DFT (r2SCAN) run on (001) TlCO2H surface in Pnna, 11.7 Å thin film finished: E_surf = 0.26 J m-2
DFT (PBEsol) run on Cs2GeBr4ClI in I4mm finished: computed E_gap = 0.42 eV
DFT (PBEsol) run on MnPtCuAl, (110) surface slab, t ≈ 11 Å, outermost Al atoms replaced with Ga finished: electron work function = 4.67 eV
DFT-LDA run on Mo2S2SeTe in C2/m, free-standing 2D crystal, 3L finished: average electron effective mass = 0.59 mₑ
DFT (r2SCAN) run on Mn2FePdNi8 in Amm2 finished: near-Fermi-level density of states (DOS, window half-width ≈ 0.4 eV) = 0.529 states/eV per atom, spin polarization around the Fermi energy = -38.95 %, maximum site-projected spin moment = 3.760 Bohr magnetons
DFT (r2SCAN) run on ScCr3W2 in Cm (remark: doubtful) finished: energy relative to the composition-weighted average of ScCr5 and ScW5 in their C2/m forms = 53.17 meV atom⁻¹
DFT (r2SCAN) run on (010) WRh5 surface in Amm2, 4.1 Å thin film finished: near-Fermi-level density of states (DOS, window half-width ≈ 0.2 eV) = 1.295 states/eV per atom
hybrid DFT (HSE06) run on Au2GeSb in Pmmn finished: near-Fermi-level density of states (DOS, window half-width ≈ 0.2 eV) = 0.346 states/eV per atom